Calculations on the Oᵢ-Al_Ga complex in IGZO in P2/m (row-ordered Ga/Zn, charge state 0, at the O site coordinated to 1 Ga (1.94 Å) and 3 In (2.21–2.23 Å)) with r²SCAN yield a Bader charge of O (one atom 0.9 Å from the defect's centre) of -0.80 e, a Bader charge of O (one atom 1.8 Å from the defect's centre) of -0.70 e, a Bader charge of O (one atom 1.9 Å from the defect's centre) of -1.40 e, a Bader charge of O (mean over 2 atoms 2.1 Å from the defect's centre) of -1.42 e, a Bader charge of O (one atom 2.8 Å from the defect's centre) of -1.41 e and a Bader charge of In (one atom 3.0 Å from the defect's centre) of 1.95 e.